Calculated properties

compound & space group & case & functional & remark & result \\
\hline
Te$_4$O$_9$ & #148 & $\mathrm{Al_{Te}}$ (6-fold site), 1 in 8 & rev-vdW-DF2 & - & cell spin magnetic moment 0.999 Bohr magnetons; maximum spin magnetic moment on a single atom 0.216 Bohr magnetons \\
RhNi$_2$Zn$_3$ & #123 & - & AM05 & - & DOS within ~0.4 eV of E$_F$ 0.422 states/eV per atom \\
AlInGe2O7 & Imma & - & HSE06 & - & average nearest-neighbor distance around Al (CN = 2) 1.930 angstrom \\
Ru2CuAl3 & Cmmm & - & PBEsol & without LO-TO splitting & highest-frequency Γ mode without LO–TO splitting 391 1/cm \\
InGaSSe2 & R3m & sheet, 1 layer & HSEsol & doubtful & electron affinity χ 3.93 eV \\
Ti$_2$TaCu$_6$ & #191 & (10$\bar{1}$0) surface plane, 12.6 Å film & HISS & - & E$_{vac}$ − E$_F$ 4.55 eV \\
YAgSe2 & P212121 & (001) surface, 6.8 Å film & r2SCAN+rVV10+SOC & doubtful: it includes the strain energy of another functional's geometry & surface energy per unit area 0.63 J m-2 \\
Ag2 Al1 Co1 F7 & Imma, No. 74 & - & r2SCAN+rVV10 & - & maximum spin magnetic moment on a single atom 2.697 Bohr magnetons \\
In$_3$SbSe$_2$ & #139 & $\mathrm{In_{Se}}$[0], 30-atom cell & SOGGA & - & DOS within ~0.4 eV of E$_F$ 0.311 states/eV per atom \\
CrAg$_8$ & #139 & (001) surface plane, 6.1 Å film & r2SCAN & - & mean nearest-neighbor separation 2.866 angstrom; film thickness (nucleus to nucleus) 4.087 angstrom; minimum distance between any two atoms 2.863 angstrom \\
MgY$_2$Sn$_9$ & #123 & $\mathrm{V_{Y}}$[0], 24-atom cell, from the pure elements & r2SCAN & - & defect formation energy 2.14 eV \\
RuNiGeSi & #4 & (001) surface plane, 13.9 Å film & PBEsol & - & surface energy per unit area 2.03 J m-2 \\
HfNb$_2$IrO$_8$ & #65 & $\mathrm{O_{i}}$[0], 24-atom cell, from the pure elements & optB88-vdW & doubtful: it includes the strain energy of another functional's geometry & defect formation energy -0.50 eV \\
CuAsSe$_2$ & - & (100)-cut slab, about 8 Å thick (on the ordered crystal's own axes) & PBEsol & - & cell length a 6.053 angstrom; lattice constant b 9.727 angstrom; mean nearest-neighbor separation 2.360 angstrom; thickness between the outermost atoms 6.108 angstrom \\
HfCoP & #62 & $\mathrm{V_{P}}$[0], 24-atom cell, from the pure elements & SOGGA & doubtful: it includes the strain energy of another functional's geometry & defect formation energy 5.05 eV \\
GaCl & C2/m & sheet, 3 layers & r2SCAN+D3(BJ) & - & ionization potential (IP) 4.84 eV \\
Zr$_2$AgIn & #123 & - & HISS & - & DOS within ~0.2 eV of E$_F$ 0.727 states/eV per atom; mean magnitude of the group velocity on the Fermi surface 3.798 10⁵ m/s \\
Mg$_4$Au$_2$Sn & #166 & $\mathrm{V_{Sn}}$[0], 28-atom cell & optB88-vdW & - & DOS within ~0.4 eV of E$_F$ 0.341 states/eV per atom \\
V$_2$ZnN & #166 & (11$\bar{2}$0) surface plane, 5.7 Å film & r2SCAN & - & DOS within ~0.2 eV of E$_F$ 0.766 states/eV per atom \\
HfVS$_4$ & #164 & $\mathrm{In_{V}}$, 1 in 6 & r2SCAN+D3(BJ) & - & cell length a 3.527 angstrom; avg. dopant–NN distance (6 neighbors) 2.613 angstrom; relative change in volume per atom 2.950 % \\
IrPt$_2$CuAl$_8$ & #21 & $\mathrm{V_{Pt}}$[0] (next to 8 Al and 2 Ir), 36-atom cell, from the pure elements & r2SCAN & - & defect formation energy 2.03 eV \\
TaCo$_2$Ga & #225 & (110) surface plane, 6.2 Å film & HSE06 & - & DOS within ~0.2 eV of E$_F$ 0.415 states/eV per atom; electron spin polarization in an energy window around E$_F$ 26.32 % \\
MgCd$_2$ZnO$_4$ & #12 & $\mathrm{Hg_{Cd}}$, 1 in 8 & LDA & doubtful: it includes the strain energy of another functional's geometry & energy of substitution 1.73 eV \\
W3Pd & Pm-3n & - & r2SCAN & - & DOS within ~0.4 eV of E$_F$ 0.878 states/eV per atom; G$_{Hill}$ 97.96 GPa; modulus of elasticity (Hill average) 264.8 GPa; elastic tensor component C$_{11}$ 574.9 GPa; elastic tensor component C$_{12}$ 157.9 GPa; elastic tensor component C$_{44}$ 55.87 GPa \\